{"formula": "As1 S1 Se1", "sg": "P21, #4", "xc": "r²SCAN+rVV10", "isochoric specific heat capacity (298 K) [kJ/(kg K)]": 0.372}
{"formula": "lithium lutetium orthosilicate", "sg": "Pnma, #62", "xc": "DFT (r2SCAN)", "isochoric specific heat capacity (298 K) [kJ/(kg K)]": 0.452}
{"formula": "argentojarosite (AgFe3(SO4)2(OH)6)", "xc": "r²SCAN+U", "isochoric specific heat capacity (298 K) [kJ/(kg K)]": 0.684}
{"formula": "CuZnSnO4", "sg": "Imma", "xc": "DFT (r2SCAN)", "isochoric specific heat capacity (298 K) [kJ/(kg K)]": 0.437}
{"formula": "ordered Mg0.5Cd0.25Zn0.25Se", "sg": "I-42m, #121", "xc": "r²SCAN+rVV10", "isochoric specific heat capacity (298 K) [kJ/(kg K)]": 0.344}
{"formula": "As2 F12 Pd1", "sg": "P-1, #2", "xc": "r²SCAN+rVV10", "isochoric specific heat capacity (298 K) [kJ/(kg K)]": 0.596}
{"formula": "Al1 La2 S6 Sc1", "sg": "P21/c, #14", "xc": "DFT (r2SCAN)", "isochoric specific heat capacity (298 K) [kJ/(kg K)]": 0.420}
{"formula": "MgP6N12H4", "sg": "Cmce", "xc": "DFT (r2SCAN)", "isochoric specific heat capacity (298 K) [kJ/(kg K)]": 0.736}
{"formula": "olivine-type NaEuGeO4", "xc": "DFT (r2SCAN)", "isochoric specific heat capacity (298 K) [kJ/(kg K)]": 0.442}
{"formula": "Ba2ScGaS5", "sg": "Cmc21", "xc": "r²SCAN+rVV10", "isochoric specific heat capacity (298 K) [kJ/(kg K)]": 0.376}
{"formula": "Al1 As3 Sr3", "sg": "Cmce, #64", "xc": "r²SCAN+rVV10", "isochoric specific heat capacity (298 K) [kJ/(kg K)]": 0.322}
{"formula": "F7 H5 K2", "sg": "P21/c, #14", "xc": "DFT (r2SCAN)", "isochoric specific heat capacity (298 K) [kJ/(kg K)]": 1.02}
{"formula": "CaTiN2", "sg": "Pmmn", "xc": "DFT (r2SCAN)", "isochoric specific heat capacity (298 K) [kJ/(kg K)]": 0.650}
{"formula": "MgIn2VO6", "sg": "P1", "xc": "r²SCAN+U", "isochoric specific heat capacity (298 K) [kJ/(kg K)]": 0.476}
{"formula": "Au1 F6 Si1", "sg": "P-1, #2", "xc": "r²SCAN+rVV10", "isochoric specific heat capacity (298 K) [kJ/(kg K)]": 0.449}
{"formula": "Ga2 N4 Sr3", "sg": "Pnna, #52", "xc": "DFT (r2SCAN)", "isochoric specific heat capacity (298 K) [kJ/(kg K)]": 0.407}
{"formula": "nickel orthotitanate", "sg": "Fd-3m, #227", "xc": "r²SCAN+U", "isochoric specific heat capacity (298 K) [kJ/(kg K)]": 0.579}
{"formula": "Ca1 Sr2 Te3", "sg": "Immm, #71", "xc": "r²SCAN+rVV10", "isochoric specific heat capacity (298 K) [kJ/(kg K)]": 0.244}
{"formula": "chromic arsenate", "sg": "Imma, #74", "xc": "r²SCAN+U", "isochoric specific heat capacity (298 K) [kJ/(kg K)]": 0.544}
{"formula": "Mg2 N3 Ta1", "sg": "Cmc21, #36", "xc": "DFT (r2SCAN)", "isochoric specific heat capacity (298 K) [kJ/(kg K)]": 0.394}
{"formula": "Cs1 Sm1 Te3 Zn1", "sg": "Cmcm, #63", "xc": "r²SCAN+rVV10", "isochoric specific heat capacity (298 K) [kJ/(kg K)]": 0.200}
{"formula": "C3 Ca3 Se1", "sg": "P-6m2, #187", "xc": "DFT (r2SCAN)", "isochoric specific heat capacity (298 K) [kJ/(kg K)]": 0.588}
{"formula": "In2 S3 Te1 Zn1", "sg": "P2/m, #10", "xc": "r²SCAN+rVV10", "isochoric specific heat capacity (298 K) [kJ/(kg K)]": 0.313}
{"formula": "C16H12MnN8", "sg": "C2/c, #15", "xc": "r²SCAN+rVV10", "isochoric specific heat capacity (298 K) [kJ/(kg K)]": 1.03}
{"formula": "Sr2WN3", "sg": "P-1", "xc": "DFT (r2SCAN)", "isochoric specific heat capacity (298 K) [kJ/(kg K)]": 0.302}
{"formula": "olivine-type Mn2SiS4", "sg": "Pnma", "xc": "DFT (r2SCAN)", "isochoric specific heat capacity (298 K) [kJ/(kg K)]": 0.576}
{"formula": "Al1 C1 F5 O3 Sr2", "sg": "P21/c, #14", "xc": "DFT (r2SCAN)", "isochoric specific heat capacity (298 K) [kJ/(kg K)]": 0.620}
{"formula": "Al2 Cr1 O5", "sg": "C2/c, #15", "xc": "r²SCAN+U", "isochoric specific heat capacity (298 K) [kJ/(kg K)]": 0.708}
{"formula": "Sr2Ge3O8", "sg": "C2/m", "xc": "DFT (r2SCAN)", "isochoric specific heat capacity (298 K) [kJ/(kg K)]": 0.465}
{"formula": "Ba2WO3F4", "sg": "Cc", "xc": "DFT (r2SCAN)", "isochoric specific heat capacity (298 K) [kJ/(kg K)]": 0.358}
{"formula": "Al2 S8 Zn5", "sg": "I-4m2, #119", "xc": "DFT (r2SCAN)", "isochoric specific heat capacity (298 K) [kJ/(kg K)]": 0.516}
{"formula": "Hf2 N4 Zr1", "sg": "Cmcm, #63", "xc": "DFT (r2SCAN)", "isochoric specific heat capacity (298 K) [kJ/(kg K)]": 0.262}